Calculated properties

## hexagonal RuB (space group P-6m2), partner: Cu(001)
DFT (r2SCAN) results
W_adh with Cu(001) (DFT, r²SCAN): 3.19 J m⁻²
wetting ratio with the copper (001) surface calculated using the r²SCAN meta-GGA: 0.91